Relaxed structures from a DFT study of the reaction O-H* + SiH3(NiPr2) → O-SiH3* + HNiPr2 (first ligand exchange) on hydroxylated α-Al2O3(0001), with 5.1 terminal OH and 5.1 bridging OH per nm²

They can include metastable forms and reference structures, such as a clean host or a free molecule. Learned potentials proposed many of the starting structures, and made any amorphous part.

A slab (Al56H30O98Si), relaxed in r2SCAN+rVV10 with the first 56 atoms held:
185
Lattice="12.5758 0 0 -6.2879 10.891 0 0 0 30" pbc="T T F"
H 12.078 0.426 6
H 7.579 1.984 6.002
H 3.086 3.545 6.004
H -1.402 5.098 6.001
H 6.686 6.653 6.001
H 2.189 8.203 6
H -2.3 9.76 6
O 7.993 1.371 6.608
O 3.509 2.935 6.607
O -0.982 4.489 6.608
O 7.103 6.043 6.608
O 2.608 7.594 6.608
O -1.886 9.149 6.608
O 6.199 10.703 6.608
H 1.772 1.181 8.071
H 9.855 2.739 8.071
H 5.36 4.297 8.069
H 0.868 5.855 8.068
H -3.622 7.409 8.069
H 4.464 8.963 8.069
H -0.028 10.52 8.068
Al 7.934 1.521 8.303
Al 3.443 3.078 8.303
Al -1.048 4.633 8.303
Al 7.036 6.189 8.303
Al 2.545 7.744 8.303
Al -1.947 9.3 8.302
Al 6.138 10.855 8.303
O 1.209 1.086 8.858
O 9.293 2.642 8.858
O 4.803 4.198 8.859
O 0.311 5.755 8.858
O -4.18 7.31 8.858
O 3.904 8.866 8.857
O -0.588 10.422 8.857
O 10.981 0.625 9.012
O 3.784 1.529 9.037
O 6.489 2.181 9.012
O -0.707 3.085 9.038
O 1.997 3.737 9.011
O 7.378 4.64 9.038
O -2.493 5.293 9.012
O 2.887 6.196 9.038
O 5.591 6.848 9.012
O -1.605 7.752 9.038
O 1.1 8.405 9.012
O 6.479 9.307 9.038
O -3.392 9.96 9.012
O 1.988 10.864 9.038
Al 5.336 1.127 9.858
Al 0.844 2.683 9.858
Al 8.929 4.239 9.858
Al 4.438 5.794 9.858
Al -0.054 7.351 9.858
Al -4.545 8.906 9.858
Al 3.539 10.462 9.858
Al 2.732 0.521 10.203
Al 10.817 2.076 10.203
Al 6.325 3.632 10.203
Al 1.834 5.188 10.202
Al -2.658 6.744 10.202
Al 5.427 8.3 10.203
Al 0.936 9.855 10.202
O 4.305 0.079 11.097
O 6.746 0.548 11.127
O 9.608 0.964 11.141
O -0.187 1.636 11.098
O 2.254 2.104 11.128
O 5.116 2.52 11.14
O 7.898 3.191 11.098
O 10.339 3.66 11.128
O 0.624 4.075 11.141
O 3.407 4.747 11.098
O 5.848 5.215 11.129
O 8.709 5.632 11.14
O -1.086 6.303 11.097
O 1.356 6.771 11.127
O 4.218 7.187 11.141
O 6.999 7.859 11.098
O -3.136 8.328 11.128
O -0.273 8.744 11.139
O 2.509 9.414 11.096
O 4.95 9.884 11.129
O -4.765 10.3 11.141
Al 12.561 0.005 11.956
Al 8.069 1.559 11.953
Al 3.578 3.116 11.955
Al -0.914 4.673 11.954
Al 7.171 6.228 11.954
Al 2.679 7.784 11.954
Al -1.811 9.34 11.954
Al 5.406 1.031 12.461
Al 0.914 2.588 12.463
Al 8.998 4.141 12.46
Al 4.507 5.698 12.462
Al 0.016 7.255 12.46
Al -4.476 8.812 12.462
Al 3.611 10.366 12.462
O 8.359 0.069 13.274
O 11.221 0.489 13.291
O 1.085 0.957 13.32
O 3.867 1.627 13.274
O 6.73 2.043 13.286
O 9.172 2.512 13.322
O -0.627 3.182 13.278
O 2.238 3.601 13.288
O 4.68 4.068 13.32
O 7.462 4.737 13.28
O -2.255 5.154 13.287
O 0.187 5.624 13.318
O 2.968 6.293 13.276
O 5.832 6.71 13.288
O 8.273 7.179 13.319
O -1.523 7.852 13.272
O 1.34 8.266 13.286
O 3.783 8.735 13.318
O 6.562 9.407 13.278
O -3.152 9.824 13.288
O -0.71 10.291 13.319
Al 2.657 0.516 14.218
Al 10.743 2.07 14.222
Al 6.251 3.624 14.22
Al 1.758 5.183 14.221
Al -2.73 6.741 14.212
Al 5.353 8.295 14.22
Al 0.862 9.847 14.219
Al 8.141 1.458 14.551
Al 3.648 3.021 14.553
Al -0.847 4.578 14.552
Al 7.24 6.134 14.553
Al 2.75 7.687 14.552
Al -1.743 9.246 14.554
Al -6.234 10.803 14.558
O 6.986 0.41 15.402
O 9.691 1.056 15.381
O 2.494 1.967 15.4
O 5.197 2.612 15.376
O -2 3.529 15.414
O 0.702 4.173 15.375
O 6.092 5.079 15.409
O 8.794 5.729 15.382
O 1.596 6.638 15.408
O 4.299 7.281 15.376
O -2.896 8.191 15.404
O -0.193 8.837 15.378
O 5.19 9.749 15.408
O -4.683 10.395 15.379
O -1.211 6.178 15.549
O -0.308 1.509 15.577
O 7.769 3.048 15.561
O 3.284 4.612 15.571
O 6.875 7.726 15.564
O 2.38 9.283 15.551
O -2.107 10.838 15.568
Al 5.542 1.067 16.118
Al 1.057 2.633 16.121
Al 9.118 4.17 16.102
Al 4.644 5.737 16.12
Al 0.149 7.292 16.117
Al -4.341 8.849 16.119
Al 3.741 10.398 16.119
H -1.776 6.1 16.334
H 11.699 1.417 16.359
H 7.225 2.931 16.358
H 2.737 4.499 16.367
H 6.32 7.624 16.357
H 1.837 9.182 16.351
H -2.665 10.736 16.357
O 5.5 1.227 17.811
O 1.058 2.829 17.809
O 9.006 4.209 17.797
O 4.597 5.905 17.811
O 0.047 7.42 17.81
O -4.403 8.988 17.812
O 3.636 10.495 17.812
H 5.937 0.629 18.416
H 1.471 2.228 18.426
H 5.027 5.317 18.43
H 0.463 6.818 18.426
H -3.97 8.379 18.411
H 4.078 9.904 18.419
H -3.201 6.454 18.959
Si 8.746 5.106 19.115
H 7.29 5.32 19.339
H 9.326 4.464 20.317

A slab (Al56H30O98Si), relaxed in r2SCAN+rVV10 with the first 56 atoms held:
185
Lattice="12.5758 0 0 -6.2879 10.891 0 0 0 30" pbc="T T F"
H 12.078 0.426 6
H 7.579 1.984 6.002
H 3.086 3.545 6.004
H -1.402 5.098 6.001
H 6.686 6.653 6.001
H 2.189 8.203 6
H -2.3 9.76 6
O 7.993 1.371 6.608
O 3.509 2.935 6.607
O -0.982 4.489 6.608
O 7.103 6.043 6.608
O 2.608 7.594 6.608
O -1.886 9.149 6.608
O 6.199 10.703 6.608
H 1.772 1.181 8.071
H 9.855 2.739 8.071
H 5.36 4.297 8.069
H 0.868 5.855 8.068
H -3.622 7.409 8.069
H 4.464 8.963 8.069
H -0.028 10.52 8.068
Al 7.934 1.521 8.303
Al 3.443 3.078 8.303
Al -1.048 4.633 8.303
Al 7.036 6.189 8.303
Al 2.545 7.744 8.303
Al -1.947 9.3 8.302
Al 6.138 10.855 8.303
O 1.209 1.086 8.858
O 9.293 2.642 8.858
O 4.803 4.198 8.859
O 0.311 5.755 8.858
O -4.18 7.31 8.858
O 3.904 8.866 8.857
O -0.588 10.422 8.857
O 10.981 0.625 9.012
O 3.784 1.529 9.037
O 6.489 2.181 9.012
O -0.707 3.085 9.038
O 1.997 3.737 9.011
O 7.378 4.64 9.038
O -2.493 5.293 9.012
O 2.887 6.196 9.038
O 5.591 6.848 9.012
O -1.605 7.752 9.038
O 1.1 8.405 9.012
O 6.479 9.307 9.038
O -3.392 9.96 9.012
O 1.988 10.864 9.038
Al 5.336 1.127 9.858
Al 0.844 2.683 9.858
Al 8.929 4.239 9.858
Al 4.438 5.794 9.858
Al -0.054 7.351 9.858
Al -4.545 8.906 9.858
Al 3.539 10.462 9.858
Al 2.733 0.521 10.203
Al 10.817 2.076 10.203
Al 6.325 3.632 10.202
Al 1.834 5.188 10.202
Al -2.658 6.745 10.202
Al 5.427 8.3 10.203
Al 0.936 9.855 10.202
O 4.305 0.079 11.098
O 6.746 0.547 11.127
O 9.608 0.964 11.14
O -0.187 1.636 11.098
O 2.254 2.104 11.127
O 5.116 2.52 11.139
O 7.898 3.191 11.098
O 10.339 3.66 11.128
O 0.623 4.076 11.141
O 3.406 4.747 11.097
O 5.848 5.216 11.129
O 8.709 5.632 11.141
O -1.086 6.303 11.098
O 1.356 6.771 11.127
O 4.218 7.187 11.141
O 7 7.859 11.098
O -3.135 8.328 11.13
O -0.273 8.743 11.14
O 2.509 9.414 11.097
O 4.95 9.884 11.129
O -4.765 10.299 11.141
Al 12.561 0.005 11.956
Al 8.069 1.559 11.952
Al 3.578 3.116 11.952
Al -0.915 4.673 11.954
Al 7.171 6.228 11.954
Al 2.679 7.783 11.954
Al -1.811 9.34 11.957
Al 5.406 1.03 12.461
Al 0.912 2.589 12.462
Al 8.998 4.141 12.461
Al 4.508 5.699 12.462
Al 0.016 7.254 12.461
Al -4.475 8.811 12.463
Al 3.611 10.365 12.461
O 8.36 0.068 13.273
O 11.221 0.488 13.291
O 1.084 0.958 13.318
O 3.866 1.626 13.271
O 6.731 2.042 13.284
O 9.173 2.512 13.322
O -0.628 3.182 13.279
O 2.238 3.601 13.286
O 4.681 4.069 13.318
O 7.462 4.737 13.279
O -2.255 5.155 13.288
O 0.188 5.623 13.317
O 2.969 6.293 13.276
O 5.833 6.71 13.289
O 8.273 7.18 13.321
O -1.523 7.852 13.277
O 1.34 8.266 13.286
O 3.783 8.735 13.319
O 6.562 9.407 13.277
O -3.151 9.825 13.29
O -0.71 10.29 13.321
Al 2.656 0.518 14.214
Al 10.742 2.07 14.223
Al 6.251 3.623 14.219
Al 1.759 5.182 14.221
Al -2.73 6.741 14.217
Al 5.354 8.295 14.219
Al 0.863 9.846 14.22
Al 8.141 1.457 14.549
Al 3.647 3.021 14.549
Al -0.847 4.577 14.553
Al 7.24 6.134 14.554
Al 2.751 7.687 14.552
Al -1.742 9.246 14.56
Al -6.234 10.804 14.556
O 6.986 0.408 15.399
O 9.691 1.055 15.381
O 2.494 1.967 15.397
O 5.194 2.613 15.37
O -2.001 3.529 15.416
O 0.702 4.172 15.376
O 6.092 5.078 15.411
O 8.793 5.727 15.382
O 1.598 6.636 15.406
O 4.302 7.28 15.378
O -2.898 8.193 15.409
O -0.192 8.834 15.382
O 5.191 9.748 15.407
O -4.682 10.398 15.373
O -1.212 6.176 15.549
O -0.309 1.509 15.576
O 7.766 3.045 15.558
O 3.281 4.611 15.566
O 6.876 7.726 15.567
O 2.382 9.281 15.553
O -2.1 10.839 15.581
Al 5.548 1.075 16.118
Al 1.057 2.63 16.12
Al 9.115 4.169 16.103
Al 4.642 5.734 16.119
Al 0.152 7.287 16.117
Al -4.344 8.855 16.119
Al 3.743 10.398 16.12
H -1.766 6.084 16.34
H 11.699 1.417 16.359
H 7.227 2.918 16.358
H 2.737 4.497 16.364
H 6.314 7.629 16.354
H 1.837 9.18 16.352
H -2.668 10.736 16.363
O 5.558 1.293 17.805
O 1.064 2.822 17.808
O 9.001 4.208 17.797
O 4.587 5.883 17.813
O 0.057 7.392 17.812
O -4.411 9.045 17.807
O 3.646 10.498 17.813
H 6.002 0.71 18.421
H 1.47 2.211 18.421
H 4.993 5.267 18.423
H 0.49 6.787 18.413
H -4.078 8.408 18.439
H 4.091 9.907 18.419
H 8.18 6.335 18.959
Si 8.33 4.857 19.116
H 6.966 4.302 19.341
H 9.162 4.597 20.314

A slab (Al56H30O98Si), relaxed in r2SCAN+rVV10 with the first 56 atoms held:
185
Lattice="12.5758 0 0 -6.2879 10.891 0 0 0 30" pbc="T T F"
H 12.078 0.426 6
H 7.579 1.984 6.002
H 3.086 3.545 6.004
H -1.402 5.098 6.001
H 6.686 6.653 6.001
H 2.189 8.203 6
H -2.3 9.76 6
O 7.993 1.371 6.608
O 3.509 2.935 6.607
O -0.982 4.489 6.608
O 7.103 6.043 6.608
O 2.608 7.594 6.608
O -1.886 9.149 6.608
O 6.199 10.703 6.608
H 1.772 1.181 8.071
H 9.855 2.739 8.071
H 5.36 4.297 8.069
H 0.868 5.855 8.068
H -3.622 7.409 8.069
H 4.464 8.963 8.069
H -0.028 10.52 8.068
Al 7.934 1.521 8.303
Al 3.443 3.078 8.303
Al -1.048 4.633 8.303
Al 7.036 6.189 8.303
Al 2.545 7.744 8.303
Al -1.947 9.3 8.302
Al 6.138 10.855 8.303
O 1.209 1.086 8.858
O 9.293 2.642 8.858
O 4.803 4.198 8.859
O 0.311 5.755 8.858
O -4.18 7.31 8.858
O 3.904 8.866 8.857
O -0.588 10.422 8.857
O 10.981 0.625 9.012
O 3.784 1.529 9.037
O 6.489 2.181 9.012
O -0.707 3.085 9.038
O 1.997 3.737 9.011
O 7.378 4.64 9.038
O -2.493 5.293 9.012
O 2.887 6.196 9.038
O 5.591 6.848 9.012
O -1.605 7.752 9.038
O 1.1 8.405 9.012
O 6.479 9.307 9.038
O -3.392 9.96 9.012
O 1.988 10.864 9.038
Al 5.336 1.127 9.858
Al 0.844 2.683 9.858
Al 8.929 4.239 9.858
Al 4.438 5.794 9.858
Al -0.054 7.351 9.858
Al -4.545 8.906 9.858
Al 3.539 10.462 9.858
Al 2.732 0.52 10.203
Al 10.817 2.076 10.203
Al 6.325 3.632 10.202
Al 1.834 5.188 10.202
Al -2.658 6.745 10.202
Al 5.427 8.3 10.203
Al 0.936 9.856 10.202
O 4.305 0.079 11.097
O 6.746 0.547 11.127
O 9.608 0.964 11.14
O -0.187 1.635 11.098
O 2.254 2.104 11.128
O 5.116 2.52 11.139
O 7.898 3.191 11.098
O 10.338 3.66 11.127
O 0.624 4.076 11.139
O 3.407 4.747 11.097
O 5.848 5.216 11.129
O 8.708 5.632 11.141
O -1.086 6.303 11.097
O 1.356 6.771 11.127
O 4.218 7.187 11.14
O 7 7.859 11.1
O -3.136 8.327 11.13
O -0.274 8.743 11.14
O 2.509 9.414 11.097
O 4.95 9.884 11.13
O -4.765 10.299 11.142
Al 12.562 0.005 11.957
Al 8.068 1.559 11.952
Al 3.578 3.116 11.953
Al -0.914 4.673 11.952
Al 7.171 6.228 11.956
Al 2.679 7.784 11.953
Al -1.812 9.339 11.956
Al 5.406 1.03 12.461
Al 0.914 2.588 12.461
Al 8.998 4.142 12.46
Al 4.507 5.699 12.462
Al 0.015 7.255 12.461
Al -4.476 8.81 12.464
Al 3.61 10.366 12.461
O 8.36 0.07 13.274
O 11.22 0.489 13.292
O 1.084 0.957 13.321
O 3.866 1.626 13.272
O 6.73 2.043 13.284
O 9.171 2.511 13.319
O -0.626 3.182 13.273
O 2.238 3.601 13.286
O 4.68 4.068 13.318
O 7.462 4.738 13.28
O -2.256 5.156 13.287
O 0.188 5.624 13.316
O 2.969 6.293 13.276
O 5.832 6.711 13.289
O 8.273 7.179 13.324
O -1.523 7.851 13.276
O 1.34 8.266 13.285
O 3.783 8.735 13.319
O 6.562 9.407 13.279
O -3.152 9.824 13.291
O -0.71 10.291 13.32
Al 2.657 0.516 14.217
Al 10.742 2.072 14.217
Al 6.25 3.624 14.219
Al 1.759 5.182 14.221
Al -2.729 6.739 14.22
Al 5.353 8.295 14.221
Al 0.863 9.846 14.219
Al 8.139 1.46 14.549
Al -0.845 4.577 14.547
Al 3.647 3.021 14.551
Al 7.239 6.133 14.556
Al 2.749 7.688 14.551
Al -1.742 9.246 14.556
Al -6.235 10.805 14.56
O 6.986 0.41 15.401
O 9.69 1.061 15.384
O 2.493 1.967 15.398
O 5.195 2.612 15.373
O -1.999 3.528 15.401
O 0.702 4.173 15.372
O 6.086 5.08 15.407
O 8.791 5.726 15.393
O 1.596 6.638 15.406
O 4.299 7.282 15.379
O -2.896 8.192 15.409
O -0.193 8.836 15.38
O 5.189 9.75 15.411
O -4.683 10.395 15.38
O -1.212 6.175 15.548
O 2.378 9.284 15.547
O -0.308 1.51 15.581
O 7.762 3.054 15.553
O 3.28 4.611 15.567
O 6.873 7.727 15.565
O -2.104 10.84 15.573
Al 5.546 1.071 16.119
Al 1.057 2.634 16.12
Al 9.123 4.167 16.103
Al 4.639 5.736 16.118
Al 0.149 7.29 16.117
Al -4.343 8.849 16.118
Al 3.738 10.399 16.118
H 7.217 2.939 16.35
H -1.766 6.082 16.34
H 1.838 9.184 16.349
H 11.691 1.43 16.36
H 2.735 4.496 16.365
H 6.319 7.625 16.357
H -2.667 10.738 16.358
O 5.534 1.253 17.81
O 1.081 2.853 17.805
O 9.073 4.147 17.8
O 4.584 5.892 17.812
O 0.044 7.406 17.81
O -4.418 8.997 17.812
O 3.611 10.484 17.81
H 6.006 0.683 18.416
H 1.444 2.233 18.435
H 4.968 5.265 18.423
H 0.478 6.812 18.42
H -3.98 8.413 18.429
H 4.061 9.907 18.424
H 10.797 2.458 18.673
Si 9.625 3.284 19.067
H 8.554 2.392 19.582
H 10.037 4.208 20.155

A slab (Al56H30O98Si), relaxed in r2SCAN+rVV10 with the first 56 atoms held:
185
Lattice="12.5758 0 0 -6.2879 10.891 0 0 0 30" pbc="T T F"
H 12.078 0.426 6.001
H 7.579 1.984 6.002
H 3.086 3.545 6.004
H -1.402 5.098 6.001
H 6.686 6.653 6.001
H 2.189 8.203 6
H -2.3 9.76 6
O 7.993 1.37 6.608
O 3.509 2.935 6.608
O -0.982 4.489 6.608
O 7.103 6.042 6.608
O 2.608 7.594 6.608
O -1.886 9.149 6.608
O 6.199 10.703 6.608
H 1.772 1.181 8.071
H 9.855 2.739 8.071
H 5.36 4.297 8.069
H 0.868 5.855 8.068
H -3.622 7.409 8.068
H 4.464 8.963 8.068
H -0.028 10.52 8.068
Al 7.934 1.521 8.303
Al 3.443 3.078 8.302
Al -1.048 4.634 8.303
Al 7.036 6.189 8.303
Al 2.545 7.744 8.302
Al -1.947 9.3 8.302
Al 6.138 10.856 8.303
O 1.209 1.086 8.858
O 9.294 2.642 8.858
O 4.803 4.198 8.859
O 0.311 5.755 8.858
O -4.18 7.31 8.858
O 3.904 8.866 8.857
O -0.588 10.422 8.856
O 10.981 0.625 9.012
O 3.784 1.529 9.038
O 6.489 2.181 9.012
O -0.707 3.085 9.038
O 1.997 3.737 9.012
O 7.378 4.64 9.038
O -2.493 5.293 9.012
O 2.887 6.196 9.038
O 5.591 6.848 9.012
O -1.605 7.752 9.038
O 1.1 8.405 9.012
O 6.479 9.307 9.038
O -3.392 9.96 9.012
O 1.988 10.864 9.038
Al 5.336 1.127 9.858
Al 0.844 2.683 9.858
Al 8.929 4.239 9.858
Al 4.438 5.794 9.858
Al -0.054 7.351 9.858
Al -4.545 8.906 9.858
Al 3.54 10.462 9.858
Al 2.732 0.521 10.203
Al 10.817 2.076 10.203
Al 6.325 3.632 10.203
Al 1.835 5.188 10.203
Al -2.658 6.745 10.202
Al 5.427 8.3 10.203
Al 0.936 9.855 10.201
O 4.305 0.079 11.097
O 6.745 0.548 11.127
O 9.608 0.964 11.14
O -0.187 1.636 11.098
O 2.254 2.105 11.129
O 5.116 2.52 11.14
O 7.898 3.191 11.098
O 10.339 3.66 11.128
O 0.624 4.076 11.141
O 3.407 4.747 11.098
O 5.848 5.215 11.129
O 8.709 5.632 11.139
O -1.086 6.303 11.097
O 1.356 6.772 11.127
O 4.218 7.187 11.141
O 6.999 7.859 11.098
O -3.136 8.328 11.128
O -0.274 8.744 11.139
O 2.509 9.414 11.096
O 4.95 9.884 11.129
O -4.766 10.3 11.141
Al 12.561 0.006 11.956
Al 8.069 1.559 11.953
Al 3.578 3.116 11.955
Al -0.914 4.673 11.953
Al 7.171 6.227 11.954
Al 2.679 7.784 11.953
Al -1.811 9.34 11.954
Al 5.405 1.031 12.461
Al 0.914 2.589 12.463
Al 8.999 4.141 12.461
Al 4.507 5.698 12.462
Al 0.016 7.255 12.461
Al -4.476 8.811 12.462
Al 3.611 10.366 12.462
O 8.359 0.069 13.273
O 11.221 0.489 13.29
O 1.085 0.958 13.319
O 3.867 1.628 13.274
O 6.731 2.043 13.285
O 9.173 2.512 13.322
O -0.627 3.182 13.279
O 2.239 3.601 13.289
O 4.68 4.069 13.321
O 7.463 4.738 13.278
O -2.255 5.154 13.287
O 0.188 5.624 13.317
O 2.968 6.293 13.277
O 5.833 6.711 13.289
O 8.273 7.18 13.319
O -1.523 7.852 13.273
O 1.339 8.266 13.286
O 3.782 8.735 13.317
O 6.562 9.407 13.277
O -3.152 9.824 13.288
O -0.71 10.291 13.319
Al 2.657 0.517 14.217
Al 10.743 2.07 14.223
Al 6.252 3.624 14.219
Al 1.759 5.183 14.221
Al -2.73 6.74 14.214
Al 5.353 8.295 14.219
Al 0.862 9.847 14.219
Al 8.141 1.458 14.55
Al 3.648 3.022 14.555
Al -0.846 4.577 14.552
Al 7.241 6.135 14.553
Al 2.75 7.688 14.552
Al -1.744 9.246 14.555
Al -6.234 10.803 14.557
O 6.985 0.41 15.402
O 9.691 1.056 15.381
O 2.493 1.969 15.401
O 5.198 2.611 15.376
O -2 3.53 15.415
O 0.704 4.173 15.376
O 6.093 5.078 15.407
O 8.794 5.727 15.381
O 1.597 6.638 15.408
O 4.299 7.281 15.375
O -2.898 8.192 15.405
O -0.193 8.837 15.38
O 5.19 9.749 15.407
O -4.683 10.396 15.376
O -1.212 6.177 15.546
O -0.31 1.509 15.574
O 7.769 3.049 15.558
O 3.287 4.614 15.576
O 6.876 7.726 15.568
O 2.38 9.284 15.551
O -2.108 10.838 15.567
Al 5.54 1.066 16.118
Al 1.054 2.632 16.121
Al 9.119 4.17 16.104
Al 4.649 5.74 16.12
Al 0.149 7.291 16.117
Al -4.342 8.852 16.12
Al 3.742 10.399 16.119
H -1.77 6.091 16.335
H 1.836 9.185 16.349
H 11.702 1.416 16.359
H 7.222 2.93 16.353
H 2.734 4.502 16.368
H 6.316 7.626 16.357
H -2.666 10.736 16.356
O 5.489 1.223 17.81
O 1.041 2.822 17.81
O 9.014 4.209 17.798
O 4.634 5.922 17.812
O 0.038 7.404 17.811
O -4.399 9.022 17.81
O 3.636 10.498 17.812
H 5.909 0.62 18.422
H 1.443 2.216 18.43
H 5.066 5.326 18.423
H 0.46 6.799 18.42
H -4.031 8.395 18.432
H 4.063 9.897 18.42
H 8.577 6.344 19.136
Si 8.445 4.857 19.162
H 6.998 4.544 19.332
H 9.182 4.347 20.341

A slab (Al56H30O98Si), relaxed in r2SCAN+rVV10 with the first 56 atoms held:
185
Lattice="12.5758 0 0 -6.2879 10.891 0 0 0 30" pbc="T T F"
H 12.078 0.426 6
H 7.579 1.984 6.002
H 3.086 3.545 6.004
H -1.402 5.098 6.001
H 6.686 6.653 6.001
H 2.189 8.203 6
H -2.3 9.76 6
O 7.993 1.371 6.608
O 3.509 2.935 6.607
O -0.982 4.489 6.608
O 7.103 6.043 6.608
O 2.608 7.594 6.608
O -1.886 9.149 6.608
O 6.199 10.703 6.608
H 1.772 1.181 8.071
H 9.855 2.739 8.071
H 5.36 4.297 8.069
H 0.868 5.855 8.068
H -3.622 7.409 8.069
H 4.464 8.963 8.069
H -0.028 10.52 8.068
Al 7.934 1.521 8.303
Al 3.443 3.078 8.303
Al -1.048 4.633 8.303
Al 7.036 6.189 8.303
Al 2.545 7.744 8.303
Al -1.947 9.3 8.302
Al 6.138 10.855 8.303
O 1.209 1.086 8.858
O 9.293 2.642 8.858
O 4.803 4.198 8.859
O 0.311 5.755 8.858
O -4.18 7.31 8.858
O 3.904 8.866 8.857
O -0.588 10.422 8.857
O 10.981 0.625 9.012
O 3.784 1.529 9.037
O 6.489 2.181 9.012
O -0.707 3.085 9.038
O 1.997 3.737 9.011
O 7.378 4.64 9.038
O -2.493 5.293 9.012
O 2.887 6.196 9.038
O 5.591 6.848 9.012
O -1.605 7.752 9.038
O 1.1 8.405 9.012
O 6.479 9.307 9.038
O -3.392 9.96 9.012
O 1.988 10.864 9.038
Al 5.336 1.127 9.858
Al 0.844 2.683 9.858
Al 8.929 4.239 9.858
Al 4.438 5.794 9.858
Al -0.054 7.351 9.858
Al -4.545 8.906 9.858
Al 3.539 10.462 9.858
Al 2.732 0.521 10.203
Al 10.817 2.076 10.203
Al 6.325 3.632 10.203
Al 1.834 5.188 10.202
Al -2.658 6.745 10.202
Al 5.427 8.3 10.203
Al 0.936 9.856 10.202
O 4.304 0.079 11.097
O 6.745 0.547 11.127
O 9.608 0.964 11.141
O -0.187 1.635 11.098
O 2.254 2.104 11.128
O 5.116 2.52 11.14
O 7.898 3.191 11.099
O 10.339 3.66 11.129
O 0.624 4.075 11.141
O 3.407 4.746 11.097
O 5.848 5.215 11.129
O 8.709 5.631 11.141
O -1.086 6.303 11.098
O 1.356 6.771 11.127
O 4.218 7.187 11.14
O 6.999 7.859 11.098
O -3.136 8.328 11.128
O -0.274 8.744 11.139
O 2.509 9.414 11.096
O 4.95 9.884 11.129
O -4.765 10.299 11.141
Al 12.561 0.005 11.956
Al 8.069 1.559 11.954
Al 3.578 3.116 11.954
Al -0.914 4.673 11.955
Al 7.171 6.228 11.954
Al 2.679 7.783 11.953
Al -1.811 9.34 11.955
Al 5.406 1.031 12.462
Al 0.913 2.588 12.463
Al 8.999 4.141 12.461
Al 4.508 5.698 12.462
Al 0.016 7.255 12.46
Al -4.476 8.812 12.462
Al 3.61 10.365 12.461
O 8.36 0.069 13.274
O 11.221 0.489 13.291
O 1.085 0.957 13.32
O 3.866 1.627 13.273
O 6.731 2.042 13.286
O 9.173 2.511 13.323
O -0.627 3.182 13.28
O 2.238 3.601 13.288
O 4.68 4.069 13.32
O 7.463 4.737 13.281
O -2.255 5.155 13.29
O 0.186 5.624 13.318
O 2.969 6.293 13.274
O 5.833 6.71 13.288
O 8.273 7.18 13.319
O -1.523 7.852 13.274
O 1.34 8.266 13.284
O 3.783 8.734 13.317
O 6.562 9.407 13.277
O -3.151 9.824 13.289
O -0.71 10.291 13.319
Al 2.658 0.516 14.218
Al 10.743 2.07 14.223
Al 6.251 3.624 14.22
Al 1.758 5.182 14.219
Al -2.73 6.742 14.213
Al 5.353 8.295 14.219
Al 0.863 9.846 14.22
Al 2.75 7.687 14.55
Al 8.141 1.458 14.551
Al 3.647 3.022 14.552
Al -0.846 4.578 14.555
Al 7.24 6.134 14.553
Al -1.742 9.246 14.555
Al -6.234 10.803 14.556
O 6.986 0.409 15.402
O 9.691 1.055 15.382
O 2.494 1.968 15.401
O 5.196 2.613 15.373
O -2.001 3.529 15.414
O 0.703 4.171 15.376
O 6.091 5.079 15.41
O 8.795 5.729 15.382
O 1.598 6.635 15.401
O 4.3 7.28 15.375
O -2.897 8.192 15.406
O -0.194 8.836 15.378
O 5.19 9.748 15.407
O -4.683 10.395 15.378
O 2.379 9.28 15.55
O -0.309 1.508 15.575
O 7.768 3.046 15.563
O 3.284 4.612 15.57
O -1.207 6.179 15.559
O 6.875 7.726 15.564
O -2.105 10.84 15.571
Al 5.545 1.071 16.117
Al 1.055 2.63 16.121
Al 9.117 4.17 16.102
Al 4.643 5.736 16.12
Al 0.158 7.294 16.119
Al -4.343 8.85 16.118
Al 3.74 10.395 16.118
H -1.783 6.107 16.337
H 11.701 1.411 16.359
H 7.227 2.929 16.362
H 2.735 4.501 16.364
H 6.321 7.625 16.356
H 1.842 9.175 16.354
H -2.668 10.739 16.357
O 5.519 1.254 17.809
O 1.048 2.811 17.812
O 8.991 4.215 17.797
O 4.588 5.903 17.812
O 0.113 7.444 17.812
O -4.42 8.987 17.812
O 3.633 10.484 17.811
H 5.972 0.671 18.416
H 1.454 2.202 18.426
H 4.992 5.299 18.434
H 0.529 6.83 18.416
H -3.966 8.394 18.412
H 4.068 9.885 18.416
H -2.975 6.48 18.805
Si 8.881 5.196 19.078
H 7.463 5.538 19.374
H 9.49 4.577 20.277
